{"compound": "gas-phase protonolysis Sn(N(CH3)2)4 + N2H4 → Sn(N(CH3)2)3(NH2NH) + HN(CH3)2", "method": "ωB97X-D3(BJ)", "r(Sn–N) of the reacting bond in the first reactant [Å]": 2.01, "BO_Mayer(Sn–N) of the reacting bond in reactant 1": 0.87, "Sn Hirshfeld charge (first reactant) [e]": 0.66, "length of the reacting H–N bond in the second reactant [Å]": 1.02, "H–N Mayer bond order in the second reactant (reacting bond)": 0.99}
{"compound": "gas-phase ligand transfer Sn(N(CH3)2)4 + SiH2Cl2 -> Sn(N(CH3)2)3Cl + SiH2ClN(CH3)2", "method": "ωB97X-D3(BJ)", "r(Sn–N) of the reacting bond in the first reactant [Å]": 2.01, "BO_Mayer(Sn–N) of the reacting bond in reactant 1": 0.87, "Sn Hirshfeld charge (first reactant) [e]": 0.66, "length of the reacting Si–Cl bond in the second reactant [Å]": 2.04, "Si–Cl Mayer bond order in the second reactant (reacting bond)": 1.18, "q_Hirshfeld(Si) in reactant 2 [e]": 0.35}